Computed values

Task: estimate the HSE06 result for the niobium–calcium complex (Nb(Hf)–Ca(Hf)) in monoclinic hafnium(IV) oxide (charge 0, spin 1/2, about C1 symmetry, nucleus: Hf with 7 O at 2.04 to 2.25 Å, 3.79 Å from the atom with the most spin) (remark: this charge is never the stable one).
Answer: Voronoi atomic spin population ρ -0.001 electrons and atomic d spin population ρ_d (PAW sphere) -0.001 electrons

Q: What does r²SCAN on HSE06 geometries give for selenium substituting for nitrogen in beta-trisilicon tetranitride (charge -2, spin 1/2, on the N site with 3 Si at a mean 1.74 Å, about C1 symmetry, nucleus: Si with 4 N at 1.71 to 1.74 Å, 3.02 Å from the atom with the most spin) (remark: this charge is never the stable one)?
A: The Voronoi atomic spin population ρ is 0.018 electrons.

Q: What does r²SCAN on HSE06 geometries give for tungsten at an interstitial site in zinc-blende gallium monoarsenide (charge +2, spin 1, about C3v symmetry, nucleus: Ga with 4 As at 2.44 to 2.50 Å, 4.69 Å from the atom with the most spin, mean of 3 alike)?
A: The Voronoi atomic spin population ρ is -0.001 electrons.

Q: What does DD-PBE0 on HSE06 geometries give for the fluorine–fluorine complex (F(O)–F(O)) in monoclinic zirconium(IV) oxide (charge +1, spin 1/2, on the O site with 3 Zr at a mean 2.09 Å and the O site with 3 Zr at a mean 2.09 Å, about C1 symmetry, nucleus: Zr with 7 O at 2.07 to 2.30 Å, 3.33 Å from the atom with the most spin)?
A: The Voronoi atomic spin population ρ is 0.045 electrons.

Task: estimate the HSE06 result for F on O's site next to N on O's site in rutile SnO2 in P42/mnm (charge +1, spin 1/2, about C2v symmetry, nucleus: Sn with 5 O at 2.03 to 2.07 Å and 1 N at 2.15 Å, 2.15 Å from the atom with the most spin).
Answer: Voronoi atomic spin population ρ -0.005 electrons, site-projected net spin of s character (PAW sphere) -0.005 electrons, spin-up minus spin-down p occupation in the atom's PAW sphere -0.008 electrons and f-orbital spin population in the atom's PAW sphere 0.003 electrons

Q: What does r²SCAN on HSE06 geometries give for the vacancy–phosphorus complex (V(Si)–P(Si)) in 3C-carborundum (3C polytype, charge -1, spin 1, about Cs symmetry, nucleus: Si with 4 C at 1.82 to 1.91 Å, 3.67 Å from the atom with the most spin)?
A: The Voronoi atomic spin population ρ is 0.001 electrons.

Task: estimate the DD-PBE0 on HSE06 geometries result for the oxygen–hafnium complex (Oᵢ–Hf(La)) in A-type lanthanum sesquioxide (charge +2, spin 1/2, about C1 symmetry, nucleus: La with 8 O at 2.34 to 3.14 Å, 4.88 Å from the atom with the most spin).
Answer: Voronoi atomic spin population ρ 0.002 electrons

Q: What does r²SCAN on HSE06 geometries give for the oxygen–nitrogen complex (O(C)–N(C)) in cubic carbon in Fd3̄m (charge 0, spin 1/2, about Cs symmetry, nucleus: C with 4 C at 1.49 to 1.55 Å, 1.49 Å from the atom with the most spin)?
A: The Voronoi atomic spin population ρ is -0.010 electrons.

Task: estimate the DD-PBE0 on HSE06 geometries result for the titanium–oxygen complex (Ti(Al)–O(N)) in 2H-aluminium nitride (charge 0, spin 1, about Cs symmetry, nucleus: Al with 4 N at 1.84 to 1.91 Å, 3.15 Å from the atom with the most spin, mean of 2 alike).
Answer: Voronoi atomic spin population ρ 0.006 electrons

Q: What does DD-PBE0 on HSE06 geometries give for Au on Si's site next to Sn on Si's site in diamond cubic Si in Fd-3m (charge +1, spin 1, about C3v symmetry, nucleus: Sn with 3 Si at 2.54 Å and 1 Au at 2.70 Å, part of the defect, 2.7 Å from the atom with the most spin) (remark: the ground state is unsure)?
A: The Voronoi atomic spin population ρ is 0.018 electrons.

Task: estimate the HSE06 result for chromium at an interstitial site in zinc-blende Si₀.₅Ge₀.₅ (an ordered alloy, charge +1, spin 5/2, about Td symmetry, nucleus: Si with 4 Ge at 2.40 Å, 6.07 Å from the atom with the most spin, mean of 12 alike).
Answer: Voronoi atomic spin population ρ 0.004 electrons, site-projected net spin of s character (PAW sphere) 0.001 electrons and spin-up minus spin-down p occupation in the atom's PAW sphere 0.001 electrons

Task: estimate the PBEsol on HSE06 geometries result for molybdenum substituting for aluminum in alpha-aluminum(III) oxide (charge 0, spin 3/2, about C3 symmetry, nucleus: Mo with 6 O at 2.03 to 2.08 Å, part of the defect and with the most spin).
Answer: Voronoi atomic spin population ρ 2.273 electrons